First-principles data

At the r²SCAN on r²SCAN+rVV10 geometries level, a surface Ru atom (bonded to 9 Ru, and to I of the adsorbate; 1.2 Å below the adsorbate-free surface's top heavy atom; one of 2 alike) beside intact adsorbed TiI4 on Ru(0001), with a quarter layer of O in hcp hollows (2×2) (coverage 0.99 per nm²) (remark: partly dissociated, with a bond stretched by over 18%; at best metastable, as a reacted form is lower; a bond of the surface opens) shows a Bader charge of Ru (ground state) of 0.02 e, a Bader charge of Ru (with the core hole, counting its charge) of -0.27 e and a range of the initial-state Ru 3d5/2 shifts over the like atoms (highest less lowest) of 0.06 eV. According to r²SCAN on r²SCAN+rVV10 geometries, a surface Ru atom (bonded to H, 6 Al and 4 Ru; level with the adsorbate-free surface's top heavy atom) beside intact adsorbed SiMe3(NMe2) on RuAl(110) (clean surface) (coverage 1.00 × 10¹⁴ cm⁻²) has a Bader charge of Ru (ground state) of -1.73 e and a Bader charge of Ru (with the core hole, counting its charge) of -1.55 e.